First-principles data

compound  symmetry  method  volume [Å3/atom]
Al2Co2Ni3  C2/m  PET-OMat-S (machine-learned potential)  11
I2La2O8Sb3Y  I4mm  SevenNet-l3i5 (machine-learned potential)  19
Al6Ni3Pt  P3m1  EAM (force field)  16
ordered TiNiGe0.5Si0.5  Pmc2_1  r2SCAN+rVV10  13
Cs2Hg2SnTe4  C2/m  DFT (PBEsol)  37
Rh2NiInC  P4/mmm  DFT (PBEsol)  13
IrCo5Al6  Cmmm  PET-OMat-S (machine-learned potential)  12
ordered Zr0.5Ti0.5NbI6  C2/m  r2SCAN+D3(BJ)  36
ordered Cd0.5Zn0.5Se  R3m  DFT (r2SCAN)  26
InTa3  P4/mmm  r2SCAN+D3(BJ)  18
HgPb3Te4  Pm-3m  DFT (r2SCAN)  33
CuIr3Zn4  I4/mmm  DFT (r2SCAN)  13